Calculations on Cd substituting for Co (Cd_Co) in B20 cobalt monosilicide (P213) with RPBE (remark: not checked against measurements) yield a lowest eigenvalue of the elastic dipole tensor (positive for lattice expansion) of 15.0 eV, an intermediate eigenvalue of the elastic dipole tensor (positive for lattice expansion) of 15.0 eV and a maximum eigenvalue of the elastic dipole tensor Pij (positive = expansive) of 19.5 eV.

With PBE0-D3(BJ)//ωB97X-D3(BJ), we obtain for the gas-phase dissociative electron attachment e⁻ + GaEt → Ga⁻ + C2H5 (remark: not checked against measurements; an atom's spin-orbit lowering may be too small) a thermochemical onset at 0 K of 1.99 eV.

Calculations on Al/Co-terminated CoAl(110) with adsorbed C2H4 with rev-vdW-DF2 yield a vibrational zero-point energy change accompanying adsorption of 0.02 eV, a sum of net atomic Bader charges over the adsorbate of -0.59 e, an adsorption-induced work function shift Δφ for a surface area of 0.91 nm² per adsorbate of -0.49 eV and a harmonic ν_max of the adsorbate of 3052 cm-1.

Calculations on an O atom (bonded to 3 In; to 4 In without the defect; 3.08 Å from the defect) at an O vacancy (charge 0; the missing O was bonded to 4 In; nearest metals In at 1.9 Å, In at 2.1 Å, In at 2.3 Å, In at 3.0 Å and Ga at 3.2 Å) in amorphous indium gallium oxide with an atomic In:Ga ratio of 3:1 with r2SCAN (remark: not checked against measurements; a learned potential made the glass; it may ionize in a larger cell; with the core hole its sign may differ) yield an initial-state oxygen 1s core-electron binding energy minus its mean value in the film without defects of -0.24 eV and an initial-state O 1s core-level binding energy shift relative to the same atom in the defect-free structure of -0.09 eV.

With r2SCAN-D4/SMD//B3LYP-D4, we obtain for breaking of the Si–O bond in the SiO2 model compound Si(OH)2F-OSiH3 by HF combined with HCl under aqueous conditions (associative route in 1 M pre-associated etchant with 3 extra explicit solvent waters) (remark: this method missed its lab check; in ωB97M-V/SMD it lies below a neighboring minimum, so is no barrier from that side) a free energy at 25 °C of the third activated complex (cleavage of the Si-O bond) with the separated reactants taken as zero of 31.4 kJ/mol.

With optB88-vdW//r2SCAN+rVV10, we obtain for an inhibitor layer of (dimethylamino)trimethylsilane (bound by SiMe3(NMe2) → SiC5H14N* + ½ H2) on clean NiSi(010) (Pnma setting, b the shortest axis) (1.13 nm² supercell) (remark: r2SCAN+rVV10 missed its lab check on layers' densities and losses; another form might fill its gaps; the full layer is bonded otherwise than a lone molecule; the slab has a lower form) a saturation uptake per unit area, until sites run out or further molecules gain over 0.5 eV less than the first of 0.9 molecules per nm².

With r2SCAN, we obtain for Rh2B (Pnma) (r2SCAN-optimized geometry with lattice parameters b < a < c) an average Fermi velocity of 2.75 ×10⁵ m/s.

With HSE06 at r2SCAN's lattice, we obtain for H at an interstitial site (H_i) in anatase titanium dioxide (I41/amd) (defect charge +1, Cs point symmetry) a H-O bond distance at the defect site of 0.972 Å and a H···A distance (A = nearest acceptor faced by the defect H, here O) of 2.101 Å.